Calculated properties

* rhombohedral Au$_2$SnSb in R3m: MACE-MPA-0 (machine-learned potential) shear modulus (Hill average) 9.38 GPa, Young's modulus (Hill average) 26.87 GPa, elastic constant C11 73.50 GPa, elastic constant C12 59.76 GPa, elastic constant C13 63.94 GPa, elastic constant C33 82.11 GPa